DD-PBE0 on HSE06 geometries run on GaN, arsenic–manganese complex (AsN–MnGa), charge +1, spin 3/2, about Cs symmetry, nucleus: Ga with 4 N at 1.93 to 1.95 Å, 3.29 Å from the atom with the most spin, mean of 2 alike (remark: the isotropic part lacks core polarization) finished: isotropic hyperfine parameter a(⁶⁹Ga) = 21.7 MHz, ⁶⁹Ga anisotropic hyperfine parameter b (A∥ = a + 2b) = 1.63 MHz